We ran RPBE on Ni solute at the (11-21)[1-100] symmetrical tilt grain boundary in hcp Ru (one impurity atom per 0.84 nm²) (remark: the same calculation in r2SCAN missed its lab check) and found that its impurity segregation energy from substitutional solution in bulk ruthenium, energetically most favourable site (negative if bound) is -0.37 eV.